DFT results

1. orthorhombic Sc6IrAg5 (Cmmm): r2SCAN resistivity × MFP, worst axis 16.8 ×10⁻¹⁶ Ω m²
2. orthorhombic Hf3SnC (Cmcm): r2SCAN resistivity × MFP, worst axis 34.3 ×10⁻¹⁶ Ω m²
3. Ni4Pt5Zn (P4/mmm): r2SCAN resistivity × MFP, worst axis 14.4 ×10⁻¹⁶ Ω m², transport spin polarization Pt 44 %
4. monoclinic AuAsTe4 (C2/m): r²SCAN+rVV10 resistivity × MFP, worst axis 12.4 ×10⁻¹⁶ Ω m²
5. Y3Zr2N4 (P-3m1): r²SCAN+rVV10 resistivity × MFP, worst axis 84.9 ×10⁻¹⁶ Ω m²
6. Hf2NbGe6 (C222): r2SCAN resistivity × MFP, worst axis 20.4 ×10⁻¹⁶ Ω m²
7. rhombohedral Ta2NbBe9 (R-3m): r2SCAN resistivity × MFP, worst axis 24.0 ×10⁻¹⁶ Ω m²
8. La2Ni12P5 (P21/m): r2SCAN resistivity × MFP, worst axis 41.0 ×10⁻¹⁶ Ω m²